| Crystal | Space group | Case | Functional | Remark | Result |
|---|---|---|---|---|---|
| Ir | Fm-3m, #225 | substitutional-interstitial Mn-N pair (Mn on the Ir site), supercell, N_sites = 108 | PBEsol on rescaled r2SCAN geometries | not checked against measurements; the functionals find different magnetic states | E_bind for the most energetically favourable geometry found (positive if bound) 0.766 eV |
| Ru | P63/mmc, #194 | substitutional Al-S pair (both on Ru sites), 96-site supercell, pair separation 3.73 Å, lattice-site separation 4.27 Å, 3 common host neighbors | RPBE on rescaled r2SCAN geometries | the same calculation in r2SCAN missed its lab check on indium's pairs in Cu and Ag; the interaction reaches far, so further shells and periodic images may matter | pair binding energy (positive when binding is favorable) -0.067 eV |
| free-standing defect-free graphene with one In adatom, at 4% biaxial tensile strain | - | - | rev-vdW-DF2 on r2SCAN+rVV10 geometries | the same calculation in r2SCAN+rVV10 missed its lab check | adsorption energy at the most stable site, relative to the isolated atom (positive = bound) 1.29 eV; penetration transition-state energy vs. free atom 9.27 eV |
| Mo | Im-3m, #229 | defect pair of ruthenium and off-center fluorine, each replacing one molybdenum atom,, cell with 108 lattice sites, actual separation 2.66 Å, nominal site separation 2.73 Å, 1 bridging host atom, F 4-fold coordinated to Mo | PBEsol on rescaled r2SCAN geometries | the same calculation in r2SCAN missed its lab check on indium's pairs in Cu and Ag; may include binding to the vacancy beside F | pair binding energy (positive when binding is favorable) 0.338 eV |
| Cu | Fm-3m | V-O pair (V on Cu's site and interstitial O), 108-site supercell | PBEsol on rescaled r2SCAN geometries | not checked against measurements | E_bind for the most energetically favourable geometry found (positive if bound) 1.163 eV |
| single Y atom on unsupported 1H-phase MoSe2 monolayer with one substitutional O at an upper-face Se site | - | - | rev-vdW-DF2 on r2SCAN+rVV10 geometries | the same calculation in r2SCAN+rVV10 missed its lab check | adsorption energy at the most stable site, relative to the isolated atom (positive = bound) 3.33 eV; penetration transition-state energy vs. free atom -0.61 eV; energy relative to an adatom on the pristine sheet at its deepest site -1.29 eV; ETS for penetration vs. adatom on the pristine sheet 1.43 eV |
| one Ta atom on free-standing pristine monolayer 1H-MoS2, at 2% biaxial tension | - | - | r2SCAN+rVV10 | this method missed its lab check; a lower state that displaces an atom of the sheet isn't counted | adsorption energy at the most stable site, relative to the isolated atom (positive = bound) 4.67 eV; E_f at the lowest-energy site (μ_Ta = bulk Ta) 3.63 eV |
| one Br atom on free-standing graphene with a 21.8° tilt boundary of pentagons and heptagons | - | - | RPBE-D3(0) on r2SCAN+rVV10 geometries | barely checked against measurements; a lower site may be missing | adsorption energy at the most favorable site (isolated-atom reference, positive if exothermic) 0.82 eV; deepest-site energy with respect to half a Br2 molecule 0.30 eV; deepest-site energy referenced to an adatom on the defect-free sheet -0.01 eV |